Measurements on Mn3Ga (P63/mmc) find an ordered moment of 2.4 μB (D0_19, for Mn). Calculations on D019 Mn3Ga (space group P63/mmc) with AM05 (remark: not the ground state) yield a density of states N(E) averaged over approximately EF ± 0.4 eV of 1.201 states/eV per atom, a spin polarisation near the Fermi level of -12.04 % and a maximum local spin moment of 3.046 Bohr magnetons.
Calculations on an iron-for-titanium substitution in L12 TiPt₃ (space group Pm3̄m) (1 in every 8 substituted) with DFT (PBEsol) yield a spin polarisation near the Fermi level of -22.60 %, a total spin moment per cell of 4.521 Bohr magnetons and a maximum local spin moment of 3.362 Bohr magnetons.
With DFT (PBEsol), we obtain for a zinc-for-aluminum substitution (next to 2 Al, 3 Mg and 6 Zr) in Al1 Mg1 Zr1 (space group P6̄2m) (1 in every 9 substituted) a density of states N(E) averaged over approximately EF ± 0.4 eV of 0.587 states/eV per atom.
With DFT-LDA, we obtain for the (010) surface of Cd3HgS3Se (space group Cm) (8.4 Å film) (remark: doubtful: it includes the strain energy of another functional's geometry) a surface energy per unit area of 0.5 J/m^2.
With DFT (r2SCAN), we obtain for a (110)-oriented Se4 Ta2 Ti1 surface (space group C2/m) (film thickness 13.1 Å) a density of states N(E) averaged over approximately EF ± 0.2 eV of 0.271 states/eV per atom, a spin polarisation near the Fermi level of 75.85 % and a maximum local spin moment of 1.284 Bohr magnetons.
With hybrid DFT (HSE06), we obtain for Cd2 S1 Se3 Te1 Zn3 (space group Pm) (remark: doubtful: it includes the strain energy of another functional's geometry) a mixing energy relative to Cd₂Zn₃S₂Se₃ and Cd₂Zn₃Te₂Se₃ in the R3m structure of 3.420 meV per atom.
With DFT (PBEsol), we obtain for B1 P1 Se4 (space group I4̄) a harmonic mean of the directional hole effective masses of 0.372 m₀, a VRH shear modulus G of 20.39 GPa, an E_Hill of 50.07 GPa, a C11 of 59.47 GPa and a C12 of -0.18 GPa.
With WC, we obtain for a niobium-for-vanadium substitution (14-fold site) in V8 W1 (space group I4/mmm) (1 in every 24 substituted) a density of states N(E) averaged over approximately EF ± 0.4 eV of 1.458 states/eV per atom.
Calculations on a (100)-oriented Ag1 Au2 Mn1 surface (space group I4̄m2) (film thickness 6.0 Å) with hybrid DFT (HSE06) yield a net magnetic moment μ of 1.2 μ_B/atom.
With DFT (r2SCAN), we obtain for a neutral Ge interstitial in Fr2GeAs2 (space group C2/c) (30-atom cell, from the pure elements) a formation energy E_f of 1.8 eV.
With HISS, we obtain for a neutral Sn vacancy in a sheet of Sn2HfF8 (33-atom cell) (remark: doubtful) a valence band maximum below the vacuum level of 8.4 eV.
Calculations on a (001)-oriented Au1 Cu1 surface (space group I4₁/amd) (film thickness 12.0 Å) with vdW-DF3-opt2 (remark: doubtful) yield a density of states N(E) averaged over approximately EF ± 0.2 eV of 0.361 states/eV per atom.